First-principles data

| Crystal | Symmetry | Method | Computed energy band gap [eV] |
|---|---|---|---|
| V6CrGe | P-3 | vdW-DF3-opt1 | 0.00 |